Relaxed structures from a DFT study of B on Ga's site at the Ga core of the perfect 60° dislocation in GaAs (F-43m)

They can include metastable forms and reference structures, such as a clean host or a free molecule. Learned potentials proposed many of the starting structures, and made any amorphous part.

The defect in the dipole's cell (As288BGa287, charge +2), relaxed in r2SCAN:
576
Lattice="18.9511 -19.7375 -0.8986 22.6495 19.7375 0.508 0 0 16.0337" pbc="T T T"
As 24.831 -0.426 -0.232
As 23.019 -3.703 0.006
Ga 18.333 -2.882 -0.011
Ga 25.328 -2.863 0.01
Ga 23.187 -6.168 0.137
As 16.091 -3.761 0.079
As 20.632 -16.861 0.212
Ga 23.016 -16.027 0.207
As 23.188 -13.56 0.236
As 25.608 -10.273 0.229
Ga 20.932 -9.452 0.221
As 20.878 -6.989 0.159
As 27.961 -6.917 0.203
Ga 16.259 -6.206 0.219
As 30.343 -3.43 0.183
Ga 16.116 -16.037 0.266
As 16.277 -13.583 0.33
Ga 25.553 -12.765 0.251
Ga 18.58 -12.742 0.266
As 18.626 -10.284 0.267
Ga 27.955 -9.438 0.269
Ga 30.303 -5.989 0.27
Ga 14.044 -9.517 0.387
As 14.001 -7.085 0.387
Ga 11.645 -3.016 0.407
As 11.137 -0.644 0.381
As 11.753 -10.348 0.515
Ga 32.881 -2.739 0.492
Ga 9.478 -6.373 0.621
As 7.168 -7.063 0.728
As 40.424 -0.436 0.667
Ga 35.92 0.44 0.696
As 9.472 -3.991 0.75
As 33.518 -0.323 0.751
As 36.459 2.864 0.844
Ga 5.174 -2.861 0.88
Ga 1.192 0.44 1.049
B 32.103 3.971 1.047
Ga 34.395 6.971 0.965
As 5.706 -0.444 1.075
Ga 8.13 0.332 1.069
As 8.817 2.744 1.139
As 30.145 3.226 1.119
As 32.127 6.069 1.063
As 11.314 6.003 1.25
Ga 27.567 7.073 1.241
Ga 29.823 10.266 1.166
Ga 11.355 3.453 1.266
Ga 13.651 6.925 1.326
As 13.658 9.447 1.274
As 27.525 9.493 1.259
Ga 16.001 10.275 1.349
Ga 25.334 13.587 1.341
Ga 25.463 3.742 1.418
As 18.406 6.153 1.408
As 25.316 6.187 1.355
Ga 20.713 6.982 1.404
As 20.669 9.444 1.377
Ga 22.974 10.28 1.351
As 23.03 12.738 1.381
As 16.064 12.765 1.355
Ga 18.424 13.557 1.397
As 25.507 16.04 1.424
As 14.445 -0.54 1.544
As 16.255 2.835 1.463
As 23.225 2.86 1.508
Ga 18.56 3.687 1.493
As 18.624 16.022 1.461
Ga 20.997 16.863 1.467
As 21.369 -0.437 1.748
Ga 16.678 0.388 1.667
Ga 23.63 0.421 1.731
As 28.307 -0.309 1.756
As 19.518 -3.713 2.016
Ga 21.8 -2.878 1.979
Ga 30.307 0.96 2.007
As 26.619 -3.634 2.057
Ga 14.93 -2.925 2.063
Ga 28.968 -2.739 2.112
Ga 19.524 -16.024 2.225
Ga 22.041 -12.733 2.241
As 22.097 -10.265 2.228
Ga 24.429 -9.447 2.222
As 17.422 -7.011 2.224
As 24.398 -6.967 2.157
Ga 19.703 -6.169 2.153
Ga 26.727 -6.122 2.182
As 17.185 -16.884 2.263
As 19.709 -13.564 2.265
Ga 15.184 -12.726 2.344
As 29.119 -10.317 2.292
Ga 17.484 -9.458 2.273
As 31.478 -6.883 2.306
As 15.199 -10.295 2.376
Ga 12.871 -6.273 2.405
As 12.746 -3.859 2.392
Ga 10.638 -9.536 2.536
Ga 33.854 -6.117 2.456
As 34.016 -3.63 2.508
As 10.615 -7.136 2.597
Ga 36.453 -2.862 2.57
As 36.97 -0.432 2.694
Ga 39.347 0.417 2.68
Ga 6.08 -6.216 2.754
Ga 8.463 -3.093 2.794
Ga 32.584 0.785 2.754
As 33.063 3.198 2.755
Ga 35.399 3.806 2.821
As 6.163 -3.785 2.861
As 35.545 6.218 2.947
As 2.267 -0.415 3.049
Ga 31.021 7.042 3.05
As 9.045 -0.726 3.096
Ga 4.645 0.434 3.077
As 5.196 2.862 3.109
Ga 7.647 3.621 3.137
Ga 28.833 3.906 3.129
As 30.98 9.457 3.124
As 7.758 6.112 3.161
As 28.722 6.307 3.227
Ga 10.138 6.891 3.233
As 12.667 2.707 3.31
As 24.114 9.456 3.349
Ga 12.488 10.321 3.257
Ga 26.396 10.303 3.278
As 26.429 12.739 3.33
Ga 13.147 0.239 3.428
As 26.652 2.924 3.404
Ga 14.989 3.638 3.424
As 14.879 6.124 3.355
As 21.885 6.16 3.414
Ga 17.206 6.968 3.399
Ga 24.164 7.006 3.362
As 17.179 9.447 3.363
Ga 19.509 10.264 3.381
As 19.573 12.731 3.4
Ga 21.902 13.564 3.394
Ga 24.434 16.889 3.442
As 19.773 2.859 3.523
Ga 22.051 3.703 3.496
As 22.1 16.024 3.464
As 17.901 -0.441 3.718
Ga 20.166 0.412 3.712
Ga 27.063 0.507 3.716
As 24.839 -0.425 3.774
As 23.021 -3.702 4.013
Ga 18.338 -2.875 3.997
Ga 25.331 -2.863 4.017
Ga 23.187 -6.168 4.144
As 16.096 -3.75 4.087
As 20.632 -16.861 4.223
Ga 23.016 -16.028 4.217
As 23.188 -13.56 4.246
As 25.609 -10.272 4.237
Ga 20.929 -9.452 4.228
As 20.878 -6.989 4.166
As 27.962 -6.914 4.211
Ga 16.271 -6.192 4.227
As 30.341 -3.421 4.19
Ga 16.072 -16.037 4.259
As 16.269 -13.584 4.337
Ga 25.553 -12.765 4.259
Ga 18.575 -12.743 4.273
As 18.623 -10.285 4.274
Ga 27.956 -9.436 4.276
Ga 30.304 -5.983 4.276
Ga 14.071 -9.482 4.395
As 14.014 -7.059 4.396
Ga 11.645 -3.018 4.414
As 11.137 -0.645 4.389
As 11.787 -10.291 4.523
Ga 32.873 -2.702 4.49
Ga 9.479 -6.376 4.626
As 7.172 -7.077 4.725
As 40.422 -0.435 4.678
As 33.49 -0.264 4.731
Ga 35.902 0.452 4.7
As 9.473 -3.993 4.756
As 36.392 2.88 4.819
Ga 5.174 -2.86 4.888
Ga 32.142 3.97 4.94
Ga 34.445 7.041 4.97
As 5.705 -0.443 5.084
Ga 8.129 0.333 5.077
Ga 1.191 0.439 5.059
As 8.816 2.744 5.148
As 29.912 3.105 5.146
As 32.133 6.354 5.07
Ga 27.568 7.071 5.248
Ga 29.831 10.246 5.155
Ga 11.355 3.454 5.275
As 11.314 6.004 5.258
Ga 13.651 6.925 5.335
As 13.658 9.448 5.283
As 27.528 9.49 5.264
Ga 25.334 13.587 5.349
Ga 25.481 3.742 5.409
As 18.406 6.155 5.418
As 25.319 6.186 5.361
Ga 20.713 6.982 5.413
As 20.67 9.445 5.386
Ga 16.001 10.276 5.359
Ga 22.975 10.28 5.361
As 23.03 12.739 5.391
As 16.064 12.766 5.365
Ga 18.424 13.559 5.407
As 25.507 16.04 5.433
As 16.256 2.837 5.472
As 23.236 2.863 5.508
Ga 18.561 3.688 5.502
As 18.622 16.024 5.471
Ga 20.995 16.864 5.476
As 14.447 -0.536 5.553
Ga 16.68 0.39 5.675
Ga 23.634 0.422 5.736
As 21.372 -0.435 5.755
As 28.278 -0.356 5.775
As 19.52 -3.711 6.024
Ga 21.802 -2.878 5.987
As 26.607 -3.655 6.066
Ga 14.931 -2.92 6.072
Ga 28.952 -2.768 6.125
Ga 30.275 0.899 6.073
Ga 19.506 -16.025 6.226
Ga 22.036 -12.736 6.248
As 22.093 -10.269 6.235
Ga 24.425 -9.453 6.23
As 17.424 -7.01 6.232
As 24.391 -6.976 6.165
Ga 19.705 -6.168 6.161
Ga 26.72 -6.136 6.191
As 17.16 -16.879 6.259
As 19.703 -13.566 6.272
As 29.119 -10.315 6.3
Ga 17.487 -9.459 6.283
As 31.477 -6.879 6.313
Ga 15.18 -12.729 6.354
As 15.202 -10.294 6.385
Ga 12.875 -6.264 6.416
As 12.747 -3.852 6.402
Ga 10.644 -9.523 6.548
Ga 33.851 -6.103 6.458
As 34.008 -3.609 6.508
As 10.617 -7.125 6.607
Ga 36.447 -2.853 6.577
As 36.958 -0.421 6.697
Ga 39.337 0.421 6.686
Ga 6.084 -6.224 6.755
Ga 8.465 -3.095 6.8
Ga 32.572 0.745 6.804
As 6.166 -3.79 6.865
Ga 35.446 3.791 6.872
As 33.155 3.102 6.957
As 35.539 6.212 6.957
As 9.047 -0.727 7.103
As 2.264 -0.414 7.06
Ga 4.643 0.431 7.088
As 5.192 2.86 7.12
Ga 7.645 3.621 7.147
Ga 31.001 7.109 7.098
Ga 28.775 3.902 7.169
As 7.757 6.112 7.17
As 28.722 6.308 7.235
Ga 10.138 6.892 7.241
As 30.97 9.509 7.155
As 12.67 2.709 7.318
Ga 12.488 10.324 7.265
Ga 26.4 10.301 7.285
As 26.432 12.737 7.336
Ga 13.148 0.242 7.436
As 26.61 2.913 7.432
Ga 14.992 3.64 7.433
As 14.88 6.125 7.364
As 21.887 6.158 7.421
Ga 17.207 6.97 7.408
Ga 24.167 7.003 7.37
As 17.179 9.45 7.373
As 24.118 9.453 7.356
Ga 19.509 10.266 7.391
As 19.572 12.734 7.41
Ga 21.902 13.565 7.404
As 19.778 2.859 7.529
Ga 22.058 3.702 7.5
As 22.098 16.026 7.474
Ga 24.433 16.89 7.451
As 17.903 -0.44 7.726
Ga 20.168 0.412 7.719
Ga 27.051 0.495 7.728
As 24.828 -0.432 7.785
As 23.017 -3.707 8.022
Ga 18.339 -2.875 8.005
Ga 25.327 -2.87 8.026
As 16.097 -3.749 8.095
As 20.613 -16.859 8.23
Ga 23.004 -16.028 8.224
As 25.606 -10.275 8.245
Ga 20.93 -9.453 8.237
As 20.876 -6.99 8.175
As 27.959 -6.92 8.22
Ga 16.272 -6.191 8.235
Ga 23.186 -6.172 8.153
As 30.337 -3.432 8.203
Ga 16.099 -16.037 8.288
As 16.271 -13.583 8.348
As 23.183 -13.561 8.253
Ga 25.55 -12.767 8.267
Ga 18.575 -12.742 8.283
As 18.624 -10.285 8.284
Ga 27.954 -9.44 8.285
Ga 30.301 -5.989 8.287
Ga 14.073 -9.481 8.403
As 14.015 -7.058 8.404
Ga 11.646 -3.013 8.425
As 11.137 -0.64 8.398
As 11.789 -10.289 8.532
Ga 32.873 -2.726 8.515
Ga 9.48 -6.37 8.638
As 7.168 -7.056 8.744
As 40.411 -0.429 8.687
Ga 35.901 0.446 8.717
As 9.474 -3.988 8.767
As 33.493 -0.303 8.77
Ga 5.179 -2.869 8.897
As 36.436 2.87 8.864
Ga 32.139 3.97 9.033
Ga 34.447 7.044 8.981
As 5.709 -0.45 9.091
Ga 8.131 0.33 9.085
Ga 1.182 0.441 9.067
As 32.135 6.355 9.082
As 8.818 2.742 9.155
As 29.907 3.104 9.158
Ga 29.82 10.275 9.183
Ga 11.356 3.454 9.283
As 11.315 6.005 9.267
Ga 13.651 6.927 9.343
Ga 27.569 7.07 9.258
As 13.657 9.45 9.291
As 27.527 9.491 9.275
Ga 25.458 3.74 9.434
As 18.408 6.154 9.426
As 25.318 6.185 9.372
Ga 20.715 6.98 9.422
As 20.673 9.443 9.394
Ga 15.999 10.284 9.365
Ga 22.979 10.278 9.368
As 23.033 12.737 9.398
As 16.059 12.779 9.372
Ga 18.421 13.566 9.414
Ga 25.337 13.586 9.356
As 25.509 16.038 9.44
As 16.261 2.838 9.481
As 23.221 2.858 9.525
Ga 18.568 3.687 9.512
As 18.616 16.032 9.48
Ga 20.99 16.869 9.485
As 14.448 -0.536 9.561
Ga 16.681 0.39 9.684
Ga 23.629 0.418 9.748
As 21.368 -0.438 9.765
As 28.277 -0.36 9.784
As 19.518 -3.713 10.033
Ga 21.799 -2.88 9.996
As 26.605 -3.658 10.076
Ga 14.932 -2.92 10.08
Ga 28.95 -2.772 10.135
Ga 30.27 0.9 10.088
Ga 19.504 -16.026 10.247
As 22.092 -10.27 10.245
Ga 24.424 -9.455 10.239
As 17.423 -7.011 10.241
As 24.39 -6.978 10.174
Ga 19.704 -6.17 10.171
Ga 26.718 -6.139 10.2
As 17.156 -16.88 10.296
As 19.702 -13.567 10.283
Ga 22.035 -12.737 10.258
As 29.118 -10.317 10.309
Ga 17.486 -9.46 10.292
As 31.477 -6.882 10.323
Ga 15.178 -12.73 10.365
As 15.202 -10.295 10.394
Ga 12.875 -6.265 10.425
As 12.748 -3.852 10.411
Ga 33.85 -6.105 10.477
As 34.005 -3.612 10.537
Ga 10.644 -9.524 10.559
As 10.618 -7.126 10.617
Ga 36.443 -2.853 10.592
As 36.948 -0.42 10.722
Ga 39.33 0.421 10.702
Ga 6.084 -6.226 10.78
Ga 8.464 -3.095 10.812
Ga 32.566 0.747 10.825
As 6.166 -3.792 10.881
Ga 35.441 3.789 10.892
As 33.151 3.102 11.048
As 35.538 6.211 10.968
As 9.046 -0.728 11.113
As 2.266 -0.415 11.063
Ga 4.645 0.431 11.091
As 5.194 2.86 11.122
Ga 31.001 7.11 11.107
Ga 7.646 3.62 11.152
Ga 28.775 3.9 11.182
As 7.757 6.112 11.177
As 28.722 6.307 11.245
Ga 10.138 6.891 11.249
As 30.97 9.509 11.168
As 12.669 2.708 11.326
Ga 12.488 10.322 11.274
Ga 26.399 10.304 11.295
As 26.43 12.739 11.347
Ga 13.147 0.24 11.444
As 26.611 2.912 11.446
Ga 14.991 3.639 11.44
As 14.879 6.125 11.371
As 21.887 6.158 11.432
Ga 17.207 6.97 11.414
Ga 24.167 7.001 11.381
As 17.179 9.449 11.376
As 24.118 9.452 11.367
Ga 19.509 10.265 11.396
As 19.573 12.733 11.414
Ga 21.902 13.565 11.409
As 19.781 2.859 11.545
Ga 22.063 3.701 11.522
As 22.1 16.025 11.477
Ga 24.435 16.888 11.456
As 17.902 -0.441 11.735
Ga 20.167 0.411 11.73
Ga 27.05 0.494 11.736
As 24.827 -0.434 11.795
As 23.015 -3.708 12.032
Ga 18.338 -2.876 12.014
Ga 25.325 -2.872 12.035
As 16.096 -3.75 12.104
As 20.633 -16.862 12.235
Ga 23.016 -16.028 12.23
Ga 20.928 -9.455 12.247
As 20.875 -6.992 12.184
As 27.96 -6.92 12.229
Ga 16.271 -6.192 12.244
Ga 23.184 -6.173 12.162
As 30.337 -3.432 12.213
Ga 16.065 -16.039 12.318
As 23.187 -13.561 12.261
Ga 25.553 -12.766 12.275
Ga 18.574 -12.745 12.293
As 18.621 -10.287 12.294
As 25.607 -10.275 12.254
Ga 27.955 -9.439 12.294
Ga 30.302 -5.99 12.296
As 16.267 -13.586 12.358
Ga 14.071 -9.483 12.411
As 14.014 -7.06 12.413
Ga 11.645 -3.017 12.434
As 11.137 -0.644 12.407
As 11.788 -10.292 12.541
Ga 32.867 -2.704 12.542
Ga 9.479 -6.375 12.648
As 40.423 -0.436 12.69
Ga 35.88 0.455 12.739
As 7.173 -7.08 12.763
As 9.473 -3.993 12.777
As 33.463 -0.26 12.824
Ga 5.175 -2.861 12.905
As 36.382 2.88 12.915
Ga 34.445 7.04 12.993
As 5.706 -0.444 13.099
Ga 8.13 0.332 13.094
Ga 1.192 0.438 13.072
Ga 32.133 3.974 13.13
As 32.131 6.358 13.094
As 8.816 2.744 13.163
As 29.904 3.101 13.172
Ga 29.832 10.242 13.213
Ga 11.355 3.453 13.291
As 11.314 6.004 13.275
Ga 27.564 7.078 13.261
As 13.658 9.447 13.299
As 27.526 9.495 13.285
As 18.406 6.154 13.433
As 25.32 6.183 13.383
Ga 13.651 6.925 13.351
Ga 20.713 6.981 13.43
As 20.67 9.444 13.401
Ga 16.002 10.274 13.372
Ga 22.975 10.28 13.375
As 23.03 12.738 13.405
As 16.065 12.764 13.378
Ga 18.425 13.558 13.421
Ga 25.334 13.587 13.366
As 25.507 16.04 13.448
As 16.256 2.835 13.489
As 23.245 2.864 13.545
Ga 18.561 3.687 13.519
Ga 25.494 3.739 13.465
As 18.623 16.023 13.484
Ga 20.996 16.863 13.491
As 14.446 -0.54 13.57
Ga 16.678 0.388 13.693
As 21.369 -0.437 13.774
As 28.274 -0.364 13.791
Ga 23.63 0.421 13.758
As 19.518 -3.714 14.042
Ga 21.8 -2.879 14.006
As 26.603 -3.658 14.085
Ga 14.93 -2.925 14.09
Ga 28.949 -2.775 14.142
Ga 30.257 0.902 14.123
Ga 19.525 -16.025 14.245
Ga 24.425 -9.454 14.247
As 24.39 -6.977 14.183
Ga 19.702 -6.17 14.18
Ga 26.718 -6.138 14.208
As 17.188 -16.886 14.286
As 19.708 -13.566 14.289
Ga 22.039 -12.736 14.265
As 22.094 -10.269 14.253
As 29.119 -10.317 14.318
Ga 17.483 -9.461 14.303
As 17.421 -7.013 14.25
As 31.478 -6.884 14.331
Ga 15.18 -12.731 14.374
As 15.197 -10.299 14.404
Ga 12.872 -6.272 14.435
As 12.745 -3.858 14.42
Ga 33.855 -6.119 14.477
As 34.02 -3.632 14.531
Ga 10.64 -9.533 14.569
As 10.615 -7.135 14.627
Ga 36.455 -2.862 14.595
As 36.971 -0.432 14.712
Ga 39.347 0.415 14.702
Ga 6.08 -6.218 14.78
Ga 8.463 -3.094 14.819
As 6.164 -3.785 14.886
Ga 32.54 0.812 14.907
Ga 35.368 3.799 14.953
As 35.538 6.213 14.979
As 9.046 -0.727 15.121
As 2.267 -0.415 15.073
Ga 4.645 0.434 15.101
As 5.196 2.862 15.133
Ga 7.647 3.621 15.162
Ga 28.837 3.921 15.219
As 7.758 6.112 15.186
As 28.715 6.32 15.248
Ga 31.021 7.042 15.158
As 30.984 9.456 15.201
As 12.667 2.707 15.334
As 33.032 3.208 15.267
Ga 10.138 6.891 15.258
Ga 12.488 10.321 15.282
Ga 26.396 10.302 15.305
Ga 14.989 3.638 15.449
As 14.878 6.124 15.38
As 21.885 6.158 15.439
Ga 17.206 6.968 15.423
Ga 24.165 7.005 15.388
As 17.179 9.447 15.387
As 24.114 9.455 15.373
Ga 19.509 10.264 15.405
As 19.573 12.731 15.424
As 26.429 12.739 15.355
Ga 21.902 13.564 15.419
Ga 13.147 0.24 15.453
As 19.773 2.857 15.549
As 26.667 2.923 15.483
Ga 22.052 3.701 15.523
As 22.1 16.023 15.487
Ga 24.434 16.889 15.466
As 17.899 -0.446 15.743
Ga 20.164 0.409 15.738
Ga 27.054 0.499 15.746
